Simulation summary

- Fe2Co3Pt (Cmmm, orthorhombic), -3% biaxial strain in the (001) plane: PET-OMat-S (machine-learned potential) strain-induced change in total energy 2.541 meV atom⁻¹, average in-plane normal stress (+ tensile, − compressive) -0.069 GPa
- CuPt-ordered In0.5Ga0.5As (R3m, rhombohedral): GGA-PBEsol incompressibility 61 GPa
- lithium orthotitanate (Cmcm, orthorhombic), -1% uniaxial strain along [001]: GGA-PBE unit-cell edge length a 7.986 Å, lattice parameter b 7.473 Å, c lattice constant 6.110 Å, ρ 2.543 g/cm3, average nearest-neighbour interatomic distance 1.892 Å, shortest Ti nearest-neighbour distance 1.836 Å
- ordered MoSe1.75S0.25, 2D form: GGA-PBE (remark: doubtful) VBM depth below vacuum 5.22 eV